Calculated properties

Calculations on monoclinic CoNi3Al2 [P2/m, No. 10] with RPA@PBEsol (remark: doubtful: it includes the strain energy of another functional's geometry) yield a ΔHf of -0.4 eV atom⁻¹.
Calculations on BaScSb [P4/nmm] with DFT-LDA (remark: doubtful: it includes the strain energy of another functional's geometry) yield a ΔHf of -0.8 eV atom⁻¹.
With TM, we obtain for orthorhombic Ta3Nb2Mo [Cmmm, No. 65] a ΔHf of -0.1 eV atom⁻¹.
With WC, we obtain for hexagonal KLuO2 [P63/mmc, No. 194] (remark: doubtful: it includes the strain energy of another functional's geometry) a ΔHf of -2.9 eV atom⁻¹.
With r²SCAN, we obtain for tetragonal Sr2Mn3As2O2 [I-4m2, No. 119] a ΔHf of -1.7 eV atom⁻¹.
Calculations on Sr2PdH4 [I4/mmm] with LAK yield a ΔHf of -0.7 eV atom⁻¹.
Calculations on scheelite-type LuVO4 with r²SCAN yield a ΔHf of -3.2 eV atom⁻¹.
With HSE, we obtain for orthorhombic Sn2F3Cl [Cmcm, No. 63] (remark: doubtful: it includes the strain energy of another functional's geometry) a ΔHf of -2.0 eV atom⁻¹.
With GGA-PBEsol, we obtain for tetragonal CaYS2 [P4/mmm, No. 123] a ΔHf of -2.2 eV atom⁻¹.
Calculations on cubic Ga3Sn [Pm-3m, No. 221] with HSE yield a ΔHf of 0.1 eV atom⁻¹.
Calculations on V6Mo3TiCr2 [Immm] with HSE yield a ΔHf of 0.1 eV atom⁻¹.
With GGA-PBEsol, we obtain for tetragonal B3P2Sb [P-4m2, No. 115] a ΔHf of -0.1 eV atom⁻¹.
With BEEF-vdW, we obtain for Ti2PdAg [Fm-3m] a ΔHf of -0.1 eV atom⁻¹.
Calculations on cubic LaCd2 [Fd-3m, No. 227] with OFR2 yield a ΔHf of -0.4 eV atom⁻¹.
Calculations on monoclinic La3AsPSe [C2/c, No. 15] with r²SCAN yield a ΔHf of -2.0 eV atom⁻¹.
With SCAN, we obtain for tetragonal HfPdGe2 [P4/mmm, No. 123] (remark: doubtful: it includes the strain energy of another functional's geometry) a ΔHf of -0.5 eV atom⁻¹.